{"compound": "amorphous HfO₂ film with TaN(001) top and bottom electrodes and 4.8 × 10¹⁴ cm⁻² of extra oxygen", "system": "Hf atom (bonded to 5 O at 2.01 to 2.07 Å; bonded to the added O; 2.8 Å into the amorphous HfO2 from the electrode's outer plane) at O on N's site (0.9 Å outside the electrode's outer plane) in a stack", "method": "r2SCAN ΔSCF", "remark": "atoms' shifts narrowly missed their lab check; one small model of the interface; the stack has a lower, rebuilt form; without the defect, a final state screened by an electron from the metal, up to 1 eV under the poorly screened one; a final state screened by an electron from the metal, up to 1 eV under the poorly screened one; the frozen core made Hf's shifts 21% too large in test molecules", "Hf 4f BE shift vs. the same atom without the defect [eV]": -0.23}
{"compound": "zinc blende boron monophosphide", "space_group": "F4̄3m", "system": "Cd(B) center", "method": "DD-RSH-CAM", "remark": "not converged with the cell's size; this method missed its lab check on levels", "PL FWHM (300 K, electron capture, initial charge 0) [eV]": 0.27}
{"compound": "a 3-atom Nb cluster on Al(111)", "system": "lowest flat-lying form", "method": "r2SCAN+rVV10", "minimum intra-cluster Nb-Nb bond length [Å]": 2.53, "nearest-neighbor distance to a surface Al atom [Å]": 2.66, "total Hirshfeld spin moment of the cluster [μB]": 0.0, "cluster adhesion energy referenced to the unrelaxed gas-phase cluster in its supported shape (positive means bound) [eV]": 8.63}
{"compound": "oxygen vacancy (V_O) in the vicinity of the β-Ga₂O₃(2̄01)/amorphous Al₂O₃ interface", "system": "3.1 Å into the amorphous Al2O3 from interface 1, total charge +2, reaction: H in the O vacancy + H on a nearby anion → the vacancy + H2", "method": "HISS + transition-state theory with a kT/h prefactor", "remark": "one path at one site in one model; not checked against measurements", "log10 of the ZPE-corrected reverse rate constant in s⁻¹ at 125 °C": 10.2, "log10 of the ZPE-corrected reverse rate constant in s⁻¹ at 400 °C": 11.5}
{"compound": "amorphous In-Ga oxide (In:Ga = 2:1)", "system": "O atom (neighbours Ga at 1.84 Å (which has 5 O), In at 2.09 Å (4 O), In at 2.17 Å (5 O); 2.44 Å from the defect) at an O vacancy holding two H (charge 0; as two H on metals; the missing O was bonded to 2 In and 1 Ga; nearest metals Ga at 1.9 Å, In at 2.0 Å, In at 2.1 Å, In at 3.4 Å and In at 3.8 Å)", "method": "LAK on r2SCAN geometries", "remark": "such values missed their lab check; a learned potential made the glass; the structure isn't a minimum in HSE06; includes a lasting rearrangement of the glass", "oxygen-17 quadrupolar coupling C_Q [MHz]": 4.04, "asymmetry parameter of the nuclear quadrupole interaction": 0.28}
{"compound": "bare Ru(0001)", "system": "band of the antisymmetric N-C stretch of CH3 bonded to N (mixed with the rock of CH3 bonded to N; the higher in wavenumber of 2 such; 4 modes per cell) at the reacting site after the step Hf(NMe2)4 → Hf(NMe2)3* + NMe2*, 1.0 nm² cell", "method": "DFT-PBEsol", "remark": "the product may have lower forms", "average interatomic distance in the bonds that stretch [Å]": 1.452}
{"compound": "interstitial Si near the interface of Si4O5N2 on Si(001)", "system": "0.3 Å into amorphous Si₄O₅N₂ from interface 1, bonded to 1 N + 3 Si at charge +2 and to 1 O + 2 Si at charge -2", "method": "DFT-HSE06", "remark": "one site in one model; one charge is only metastable; includes a wider rearrangement of the stack; the defect moves or rebonds away from this site; a charge may be bound only by the small cell; this method missed its lab check; includes rebonding", "E − E_v of Si for the vertical -2 → -1 transition [eV]": 1.04, "E_relax after vertical transition (-2 → -1) [eV]": 0.59, "mass-weighted structural difference between the equilibrium geometries in charge states -1 and -2 [amu^½ Å]": 16.0}
{"compound": "WF₆ on 4H-polytype SiC(0001̄) whose top C atoms each carry one H", "system": "adsorbed without dissociation, 1.02/nm²", "method": "rev-vdW-DF2//r2SCAN+rVV10", "remark": "not checked against measurements; the gap nearly closes, so it's sensitive to the cell and method", "E_ad (negative values indicate attraction to the surface) [eV]": -0.40}
{"compound": "cristobalite-like germanium(IV) selenide", "space_group": "I4̄2d", "system": "Kᵢ center", "method": "DFT-HSE06", "shortest K–Se bond length, q = +1 [Å]": 2.90}
{"compound": "(1̄11) crystal plane of beta-phase ZrF₄, as a surface", "system": "ligand transfer F* + In(CH3)3 → CH3* + InF(CH3)2, which hands CH3 to a top Zr atom (originally bonded to 6 F), in-plane supercell area: 1.80 nm2", "method": "r2SCAN+rVV10", "ZPE correction to the reaction energy (separated reactants → separated products) [eV]": -0.04}
{"compound": "gas-phase ligand-exchange reaction SiH(CH₂CH₃)(CH₃)₂ + Zn(C₂H₅)₂ → SiH(CH₂CH₃)₂(CH₃) + Zn(C₂H₅)(CH₃)", "method": "transition-state theory with Eckart tunneling on r2SCAN-D4//ωB97X-D3(BJ)", "remark": "not checked against measurements", "log10 of the bimolecular rate constant in cm³/(molecule·s) at 100 °C (high-pressure limit)": -41.8, "log10 of the bimolecular rate constant in cm³/(molecule·s) at 200 °C (high-pressure limit)": -36.5, "log10 of the bimolecular rate constant in cm³/(molecule·s) at 300 °C (high-pressure limit)": -33.1, "log10 of the bimolecular rate constant in cm³/(molecule·s) at 400 °C (high-pressure limit)": -30.7}
{"compound": "amorphous Y2Si2O7", "system": "one N2 molecule, at one cell's bottleneck, in a ring of 2 Y, 3 Si and 5 O atoms, centred 1.74 Å from the nearest atom of the undisturbed glass, closest contact N to O 2.35 Å, at the transition state", "method": "r2SCAN+rVV10", "remark": "a learned potential made the glass; bonds of the glass change; a lower path may be missing", "harmonic wavenumber ν̃ of the highest-frequency guest mode in a rigid glass matrix [cm-1]": 2410, "2nd largest harmonic wavenumber of the guest species with the host immobilized [cm-1]": 360, "3rd largest harmonic wavenumber of the guest species with the host immobilized [cm-1]": 340, "harmonic wavenumber ν̃ of the 4th highest guest mode in a rigid glass matrix [cm-1]": 270, "harmonic wavenumber ν̃ of the 5th highest guest mode in a rigid glass matrix [cm-1]": 170}
{"compound": "AlN(101̄0) terminated by one OH per surface Al atom and one H per surface N atom", "system": "recoil ejection of NH from the surface, single 10.84 eV recoil event, entire NH fragment knocked perpendicularly away from the surface, initially held by 3 N–Al bonds with its N atom 2.25 Å lower than the highest atom, lateral cell area 0.93 nm², 0 K", "method": "r2SCAN molecular dynamics", "potential energy change at 4.67 fs [eV]": 1.75, "potential energy change at 10.19 fs [eV]": 5.40, "potential energy change at 17.66 fs [eV]": 7.39, "potential energy change at 28.11 fs [eV]": 8.01, "potential energy change at 42.34 fs [eV]": 8.92, "potential energy change at 61.73 fs [eV]": 9.79}
{"compound": "beta-Ga2O3", "space_group": "C2/m", "system": "Ge on Ga's site next to interstitial O, charge 0, spin 1/2, on the Ga site with 4 O at a mean 1.84 Å, about C1 symmetry, nucleus: Ga with 4 O at 1.83 to 1.86 Å, 2.64 Å from the atom with the most spin", "method": "r2SCAN on HSE06 geometries", "remark": "this charge is never the stable one; the isotropic part lacks core polarization; in a test radical the isotropic part was over 25% off the all-electron value", "gallium-69 contact hyperfine constant [MHz]": -39.4, "b(⁶⁹Ga) (axial hf term, A∥ = a + 2b) [MHz]": -0.85}
{"compound": "SiH₃N(CH₃)₂* on Mo₃Si(110) (Si-terminated) with 7.4 Br per nm² pre-adsorbed", "system": "periodic surface cell of 1.35 square nanometres", "method": "RPBE//rev-vdW-DF2", "remark": "a rough estimate, and no saddle; the path's top lies elsewhere", "ΔE_pen of the molecule through the layer, relative to the free gas-phase molecule [eV]": 2.11}
{"compound": "the gas-phase protolysis TaH(CH3)3Cl + H2 → TaH2(CH3)3 + HCl", "method": "collision-limit rate theory on PW6B95-D3(BJ)//ωB97X-D3(BJ)", "remark": "the same calculation in ωB97M-V missed its lab check on rates; no saddle was found, and the real rate may be far lower", "common logarithm of an upper bound on the second-order rate coefficient in cm³ molecule⁻¹ s⁻¹ at 100 °C in the infinite-pressure limit": -31.1, "common logarithm of an upper bound on the second-order rate coefficient in cm³ molecule⁻¹ s⁻¹ at 200 °C in the infinite-pressure limit": -26.1, "common logarithm of an upper bound on the second-order rate coefficient in cm³ molecule⁻¹ s⁻¹ at 300 °C in the infinite-pressure limit": -22.8, "common logarithm of an upper bound on the second-order rate coefficient in cm³ molecule⁻¹ s⁻¹ at 400 °C in the infinite-pressure limit": -20.5}
{"compound": "hafnium zirconate", "space_group": "Pc", "system": "Sr(Hf)-Sr(Hf) pair, polar orthorhombic phase, Hf and Zr in alternate (001) planes, charge -2, atom: Sr with 8 O at 2.23 to 2.73 Å, part of the defect", "method": "PBEsol ΔSCF on r2SCAN geometries", "remark": "such values missed their lab check, which had only other elements", "ΔE_B(Sr 3d) relative to Sr_Hf (q = -2) [eV]": 0.06}
{"compound": "gas-phase abstraction by CH₃ from Ru(cymene)(chd), giving Ru(cyclo[C(C(CH₃)₂)CHCHC(CH₃)CHCH])(chd) and CH₄", "system": "chd: 1,3-cyclohexadiene, cymene: p-cymene", "method": "ωB97M-V//ωB97X-D3(BJ)", "Eckart tunneling correction factor for the highest transition state at 100 °C": 5.6, "Eckart tunneling correction factor for the highest transition state at 200 °C": 2.8, "Eckart tunneling correction factor for the highest transition state at 300 °C": 2, "Eckart tunneling correction factor for the highest transition state at 400 °C": 1.7}
{"compound": "aminated m-HfO₂(001) (3.8 μ-NH₂ nm⁻², 3.8 μ-OH nm⁻²)", "system": "surface Hf atom (bonded to 5 O and N, and to O of the adsorbate; 1.3 Å below the adsorbate-free surface's top heavy atom) beside intact adsorbed RuO4, adsorbed at a surface density of 0.95 × 10¹⁴ per cm²", "method": "PBEsol ΔSCF on r2SCAN+rVV10 geometries", "remark": "its lab check passed, but had no case like this; the surface is metastable, as it has a lower form; less sure for a transition metal in a compound", "Hf 4f7/2 relative binding energy (substrate line set to zero) [eV]": -0.16}
{"compound": "W(CH₃)₆(ads) → W(CH₂)(CH₃)₅(ads) + H(ads) on tetragonal WSi₂(112) (Si termination, H precoverage 7.2 nm⁻²)", "system": "periodic surface cell of 1.24 square nanometres", "method": "rev-vdW-DF2", "remark": "this method missed its lab check on clean surfaces' barriers; only an estimate, as no saddle converged", "activation energy (E_a) relative to the adsorbed reactant state [eV]": 0.74}
{"compound": "reaction Co(iPr-dad)2(g) + 2 SiH4(g) → CoSi2(s) + 4 CH3CCH(g) + 4 HCN(g) + 10 H2(g)", "system": "iPr-dad: 1,4-diisopropyl-1,4-diazabutadiene", "method": "ωB97M-V with measured sublimation enthalpies and rev-vdW-DF2's formation energy of the solid", "remark": "this method missed its lab check", "heat of reaction at 298 K (ΔH) [eV]": 12.03}
{"compound": "aqueous [Cu(C3H4N2)3]⁺", "system": "trigonal planar, singlet, ligand bound by 3 ring N, protonated at ring N ×3; ligand, in any protonation state: imidazole", "method": "ωB97M-V/SMD//B3LYP-D4 with no outer waters", "energy of the highest occupied molecular orbital [eV]": -8.460, "LUMO eigenvalue (state may have diffuse character) [eV]": 0.917, "ΔE_solv (continuum model) [kJ mol⁻¹]": -195.1, "dipole moment μ about the centre of mass [D]": 1.42}
{"compound": "amorphous In-Ga oxide (In:Ga = 1:1)", "system": "O atom (bonded to 1 In and 2 Ga; 2.84 Å from the defect) at an O vacancy holding one H (charge -1; as H on metal; the missing O was bonded to 3 In and 1 Ga; nearest metals Ga at 1.7 Å, In at 2.0 Å, In at 2.4 Å, In at 2.7 Å and In at 2.9 Å)", "method": "DFT-r2SCAN", "remark": "such values missed their lab check; a learned potential made the glass; the structure isn't a minimum in HSE06; it may ionize in a larger cell; metals trap two of the electrons, and in HSE06 such forms are almost never as stable as charge +1", "oxygen-17 quadrupolar coupling C_Q [MHz]": 4.24, "asymmetry parameter of the nuclear quadrupole interaction": 0.33}
{"compound": "the reaction CNH* → NH* + C* on Al-terminated Ni2Al3(10-11)", "method": "rev-vdW-DF2", "length of the breaking C-N bond in the transition state [Å]": 2.26, "absolute value of the transition-state imaginary frequency, frozen slab [cm-1]": 271, "net adsorbate charge at the transition state from Bader analysis [e]": -3.58, "ZPVE correction to the forward barrier height [eV]": -0.06}